Computed values

RPBE ΔSCF on r2SCAN+rVV10 geometries gives a surface N atom (bonded to 5 Ti, and to Ta of the adsorbate; 0.1 Å above the adsorbate-free surface's top heavy atom) beside the adsorbed product of the step Ta(NtBu)(NEt2)3 → Ta(NtBu)(NEt2)2* + NEt2* on pristine TiN(100) (surface concentration Γ = 0.86 nm⁻²) (remark: its lab check passed, but had no case like this; the product may have lower forms) a N 1s core-level binding energy (CLBE, Fermi-level reference, aligned to one measured peak) of 397.74 eV and a ΔEB(N 1s) relative to the substrate line of 0.52 eV.

PBEsol ΔSCF on r2SCAN+rVV10 geometries predicts that a surface N atom (bonded to 3 Al, and to Al of the adsorbate; 1.7 Å below the adsorbate-free surface's top heavy atom) beside the adsorbed product of the step N-AlMe2* + N2H4 → N-AlMe(NHNH2)* + CH4 (earlier: AlMe3 monomer binds at N-H and loses Me as CH4) on (NH2 + H)/AlN(10-10) (one Al-NH2 bond per top Al, one N-H bond per top N) (surface concentration Γ = 1.08 nm⁻²) (remark: its lab check passed, but had no case like this; the product may have lower forms) has a BE(N 1s) relative to E_vac of the surface prior to adsorption (single-line experimental calibration) of 401.01 eV and a ΔEB(N 1s) relative to the substrate line of 0.06 eV.

HSE06 ΔSCF on r2SCAN+rVV10 geometries predicts that an N atom (in C4H13N2OZr; bonded to 2 C and Zr, and to Hf of the surface; one of 2 alike) of the adsorbed product of the step O-Zr(NMe2)3* + H2O → O-Zr(NMe2)2(OH)* + HNMe2 (earlier: Zr(NMe2)4 binds at O-H and loses NMe2 as HNMe2) on HfO2(-111) (monoclinic, hydroxylated, 2.3 terminal OH nm⁻² + 2.3 bridging OH nm⁻²) (surface concentration Γ = 0.76 nm⁻²) (remark: its lab check passed, but had no case like this; the product may have lower forms) has a BE(N 1s) relative to E_vac of the surface prior to adsorption (single-line experimental calibration) of 403.20 eV.

HSE06 ΔSCF on r2SCAN+rVV10 geometries predicts that an N atom (in H3N2; bonded to 2 H and N, and to Ga of the surface; donating an H bond to N) of the adsorbed product of the step N2H4 → NHNH2* + H* (N2H4 dissociates at a bond to H) on pristine GaN(10-10) (surface concentration Γ = 1.01 nm⁻²) (remark: its lab check passed, but had no case like this; the product may have lower forms) has a BE(N 1s) relative to E_vac of the surface prior to adsorption (single-line experimental calibration) of 405.69 eV and a ΔEB(N 1s) relative to the substrate line of 3.90 eV.